initially bare MgO(100), then modified (O replaced by 2 F: 2.8 per nm²), recoil ejection of MgF from the surface, kick along the outward normal to the group MgF as a whole with ligands that it shared with its neighbours, which has 3 Mg-F and 1 F-Mg bonds to the surface and whose Mg is outermost, 1.41 nm² cell at 0 K, one trajectory after a recoil of 15.66 eV by r²SCAN molecular dynamics → magnetization integrated over the atomic spheres of the MgF at 55.77 fs 0.00 Bohr magnetons, magnetization integrated over the atomic spheres of the MgF at 68.11 fs 0.00 Bohr magnetons, magnetization integrated over the atomic spheres of the MgF at 83.94 fs 0.00 Bohr magnetons, magnetization integrated over the atomic spheres of the MgF at 100.04 fs 0.09 Bohr magnetons